Computed values

Task: estimate the HSE06-D3(BJ)//r2SCAN+rVV10 result for H2 adsorbed on a full inhibitor layer of acetylacetone (enol) (bound by Hacac + OH* → C5H7O2* + H2O; 3.1 per nm²) on amorphous Ta2O5 surface with an OH density of 4.7 nm⁻² (1.27 nm² supercell) (remark: r2SCAN+rVV10 missed its lab check on layers' densities and losses; one patch of a glass that a learned potential made; the slab has a lower form).
Answer: molecular adsorption energy (negative if bound) -0.12 eV